Calculated properties

- β-Si₃N₄(0001) with 6.0 NH₂/nm² and 6.0 NH/nm², band of the rock of CH3 bonded to C (mixed with the rock of CH2 bonded to C and Ru; the lower in wavenumber of 2 such; 2 modes per cell) at the reacting site after the step Ru(dmbd)(CO)3 → Ru(dmbd)(CO)2* + CO (dmbd = 2,3-dimethylbutadiene), A_cell = 1.5 nm²: DFT-PBEsol (remark: such values missed their lab check in r2SCAN+rVV10; the product may have lower forms) harmonic vibrational frequency (intensity-weighted average) 955 cm^-1
- hydroxylated (-111) surface of monoclinic HfO₂ with 2.3 terminal OH/nm² and 2.3 bridging OH/nm², band of the antisymmetric Hf-O stretch of O bonded to three Hf and Mo (mixed with the antisymmetric Mo-F stretch of F bonded to Hf and Mo; the lower in wavenumber of 2 such; one mode per cell) at the reacting site after the step O-H* + MoF6 → O-MoF5* + HF, A_cell = 1.3 nm²: rev-vdW-DF2 (remark: such values missed their lab check in r2SCAN+rVV10; other bonds also changed, which the equation doesn't show; the product may have lower forms; less sure, as it couples to atoms that were held) band position (harmonic approximation) 405 cm^-1
- otherwise H-covered Si(110), band of the Si-H stretch of SiH bonded to three Si (one mode per cell) at the reacting site after the step Ge2H6(g) → Ge2H5* + H* (at two bonded surface atoms (bare Si and bare Si)), 1.3 nm² cell: DFT-PBEsol (remark: the product may have lower forms) band position (harmonic approximation) 2076 cm^-1
- bare (111)-oriented Rh, band of the antisymmetric C-H stretch of CH3 bonded to O (2 modes per cell) at the reacting site before the step OMe* + H* → MeOH (earlier: MeOH dissociates at a bond to H), A_cell = 1.0 nm²: rev-vdW-DF2 (remark: such values missed their lab check in r2SCAN+rVV10) harmonic vibrational frequency (intensity-weighted average) 3007 cm^-1
- hydroxyl-terminated α-Al₂O₃(0001) (15.3 μ-OH/nm²), band of the Al-O stretch of OH bonded to two Al (one mode per cell) at the reacting site before the step O-HfCl3* + H2O → O-HfCl2(OH)* + HCl (earlier: HfCl4 binds at O-H and loses Cl as HCl), A_cell = 1.4 nm²: DFT-PBEsol (remark: such values missed their lab check in r2SCAN+rVV10; less sure, as it couples to atoms that were held) band position (harmonic approximation) 674 cm^-1
- 4H-silicon carbide, P–N defect pair (P_Si–N_C), 4H polytype, charge 0, Cs symmetry, local vibrational mode: the 2nd highest of 3, mostly of atoms other than the defect's P and N, in a phonon gap: DFT-r2SCAN (remark: its lab check passed, but had no case like this) harmonic wavenumber ν̃ 695 cm^-1, harmonic wavenumber for ¹²C → ¹³C isotopic substitution at a site 1.80 Å from the P atom of the defect 689 cm^-1
- wurtzite zinc oxide, vacancy–Al defect pair (V_Zn–Al_Zn), charge -1, C1 symmetry, local vibrational mode: the 2nd highest of 7 found about its light atoms, mainly a stretch of O-Al: DFT-r2SCAN (remark: its lab check passed, but had no case like this; the defect has a further local mode, which wasn't calculated) harmonic wavenumber ν̃ 681 cm^-1, harmonic LVM frequency with one ¹⁶O located 1.79 Å from the defect Al replaced by ¹⁸O 671 cm^-1
- bare (111)-oriented Ir, band of the Ir-Si stretch of Si bonded to three C and Ir (mixed with the skeletal bend at Si bonded to three C and Ir; one mode per cell) at the reacting site before the step SiMe3* → SiMe2* + Me* (earlier: SiMe3(NMe2) dissociates at its bond to NMe2), A_cell = 1.0 nm²: DFT-PBEsol (remark: such values missed their lab check in r2SCAN+rVV10) band position (harmonic approximation) 298 cm^-1
- saturated AlN(10-10) with one Al–NH₂ bond per topmost Al and one N–H bond per topmost N, band of the wag of NH2 bonded to Hf (mixed with the rock of NH2 bonded to Hf; one mode per cell) at the reacting site before the step N-H* + N-Hf(NH2)3* → (N)2Hf(NH2)2* + NH3 (earlier: HfCl4 binds at N-H and loses Cl as HCl, then NH3 replaces the grafted group's Cl with NH2, releasing HCl (three times)), A_cell = 0.9 nm²: rev-vdW-DF2 (remark: less sure, as it couples to atoms that were held) band position (harmonic approximation) 402 cm^-1
- (101) surface of α-cristobalite SiO₂ with 4.9 Q³ silanols/nm², band of the antisymmetric Ti-O stretch of O bonded to C and Ti (mixed with the O-C stretch of CH3 bonded to O; one mode per cell) at the reacting site after the step Hf-O-H* + Ti(OMe)4 → Hf-O-Ti(OMe)3* + MeOH (earlier: HfCl4 binds at O-H and loses Cl as HCl, then H2O replaces the grafted group's Cl with OH, releasing HCl (three times)), A_cell = 1.6 nm²: r2SCAN+rVV10 (remark: such values missed their lab check in r2SCAN+rVV10; the product may have lower forms) band position (harmonic approximation) 642 cm^-1, harmonic frequency with H replaced by D 615 cm^-1
- bare Mo(110), band of the symmetric C-H stretch of CH3 bonded to Ga (one mode per cell) at the reacting site after the step GaMe3 → GaMe2* + Me*, 1.1 nm² cell: rev-vdW-DF2 (remark: such values missed their lab check in r2SCAN+rVV10; the product may have lower forms) band position (harmonic approximation) 2936 cm^-1
- bixbyite yttrium oxide, Si–N defect pair (Si_Y–N_O), charge +4, C1 symmetry, local vibrational mode: the highest of 6: HSE06 at r2SCAN's lattice (remark: its lab check passed, but had no case like this) harmonic wavenumber ν̃ 1021 cm^-1
- cuprous oxide (Cu₂O) in Pn-3m, H–vacancy defect pair (Hᵢ–V_O), charge -1, C2v symmetry, local vibrational mode: the highest of 2: PBEsol at r2SCAN's lattice harmonic vibrational frequency (72-site supercell, single k-point) 1228 cm^-1
- Ru(0001) surface with a (2×2) overlayer of O in hcp hollows at 0.25 ML coverage, band of the symmetric W-F stretch of F bonded to W (one mode per cell) at the reacting site after the step WF6 → WF5* + F*, A_cell = 1.0 nm²: rev-vdW-DF2 (remark: such values missed their lab check in r2SCAN+rVV10; the product may have lower forms) band position (harmonic approximation) 702 cm^-1
- 2H-molybdenum disulfide, H–Cl defect pair (Hᵢ–Cl_S), 2H polytype, at the measured lattice, charge -1, Cs symmetry, local vibrational mode: the highest of 4, mainly a stretch of Mo-H: RPBE harmonic vibrational frequency (72-site supercell, single k-point) 1297 cm^-1
- cubic gallium phosphide, O–O defect pair (O_P–O_P), charge -2, C1 symmetry, local vibrational mode: the 3rd highest of 5, shared by the defect's O and O: DFT-r2SCAN (remark: the cell may be too small) harmonic wavenumber ν̃ 462 cm^-1, harmonic vibrational frequency (64-site supercell, single k-point) 467 cm^-1, harmonic frequency with ¹⁸O replacing ¹⁶O at both O sites of the defect 439 cm^-1
- hexagonal-phase La₂O₃(0001), bare, band of the rock of CH3 bonded to N (the 2nd highest in wavenumber of 4 such; 2 modes per cell) at the reacting site after the step SiMe3(NMe2) → SiMe3* + NMe2*, A_cell = 1.2 nm²: r2SCAN+rVV10 (remark: such values missed their lab check in r2SCAN+rVV10; the product may have lower forms) harmonic vibrational frequency (intensity-weighted average) 1134 cm^-1, harmonic frequency with H replaced by D 897 cm^-1
- bare (111)-oriented Al, band of the antisymmetric Al-N stretch of N bonded to two Al and two C (mixed with the skeletal bend at N bonded to two Al and two C; one mode per cell) at the reacting site before the step SiMe3* → SiMe2* + Me* (earlier: SiMe3(NMe2) dissociates at its bond to NMe2), A_cell = 1.1 nm²: rev-vdW-DF2 (remark: such values missed their lab check in r2SCAN+rVV10) band position (harmonic approximation) 408 cm^-1
- clean Ge(001)-2×1, band of the bend of GeH bonded to B and two Ge (mixed with the rock of BH2 bonded to two Ge; the higher in wavenumber of 2 such; one mode per cell) at the reacting site after the step BH3(g) → BH2* + H* (at the two atoms of one dimer (bare Ge and bare Ge)), 2.6 nm² cell: r2SCAN+rVV10 (remark: other bonds also changed, which the equation doesn't show; the product may have lower forms) band position (harmonic approximation) 552 cm^-1, harmonic frequency with H replaced by D 396 cm^-1
- rutile germanium dioxide in P4₂/mnm, vacancy–N defect pair (V_O–N_O), charge +4, C1 but nearly Cs symmetry, local vibrational mode: the highest of 2, mainly a stretch of O-N: DFT-r2SCAN (remark: its lab check passed, but had no case like this) harmonic wavenumber ν̃ 1247 cm^-1, harmonic vibrational frequency with the defect's ¹⁴N replaced by ¹⁵N 1226 cm^-1, harmonic LVM frequency with one ¹⁶O located 1.31 Å from the defect N replaced by ¹⁸O 1214 cm^-1
- bixbyite In2O3 in Ia-3, N on O's site next to Ti on In's site, charge +2, C1 symmetry, local vibrational mode: the highest of 2, mainly a stretch of O-N: PBEsol at r2SCAN's lattice (remark: its lab check passed, but had no case like this) harmonic wavenumber ν̃ 819 cm^-1